Simulation summary

When CdBe3S3Se [No. 25] is calculated with r²SCAN, the static dielectric constant is 8.3.

We ran r²SCAN on CsAg2Cl3 [No. 71] (at the lattice parameters of RbAg2Cl3) and found that its static dielectric constant is 7.1.

We ran r²SCAN on Al4GeO8 [No. 12] (ε_[100] = -2%, uniaxial) and found that its static dielectric constant is 8.3.

When strontium hafnate (SrHfO3) [No. 63] (biaxially strained by +1.5% in the (001) plane) is calculated with GGA-PBEsol, the static dielectric constant is 32.4. In experiments on unstrained SrHfO3 (Pnma), the static permittivity is 31 (ceramic, at 1 MHz).

We ran GGA-PBEsol on Rb2SeBr4 [No. 139] (+2% (110) biaxial strain, out-of-plane dimension fixed) and found that its static dielectric constant is 7.2.

We ran r²SCAN on Sc4SnO8 [No. 12] and found that its static dielectric constant is 14.5.

When RbKNa2Se2 [No. 99] is calculated with PBEsol+D3(BJ)-ATM, the static dielectric constant is 7.9.

When Mg4CdO5 [No. 87] is calculated with GGA-PBEsol, the static dielectric constant is 14.7.

When Au2SiS3 [No. 36] is calculated with r²SCAN, the static dielectric constant is 6.8.

When Rb3NbSeTe3 [No. 160] (biaxially strained by +1.2% in the (0001) plane) is calculated with r²SCAN, the static dielectric constant is 8.5.

We ran GGA-PBEsol on Ag3TiF7 [R3m] (+2% uniaxial strain along [11-20], other dimensions held) and found that its static dielectric constant is 11.8.

We ran GGA-PBEsol on ZrGe2O6 [P-31m] (+2.25% shear strain between [11-20] and [0001]) and found that its static dielectric constant is 22.5.

When Al4P3As [No. 156] is calculated with PBEsol+D3(BJ), the static dielectric constant is 10.7.

We ran GGA-PBEsol on SrCaZn2Cl8 [No. 82] (+1.8% shear deformation between [001] and [110]) and found that its static dielectric constant is 9.5.

When Ga2AlP2As [No. 8] (ε_[100] = +1.6%, uniaxial) is calculated with GGA-PBEsol (remark: doubtful), the static dielectric constant is 12.8.

When BaSeBr [No. 71] (-4.5% strain along [010], no Poisson relaxation) is calculated with GGA-PBEsol, the static dielectric constant is 7.3.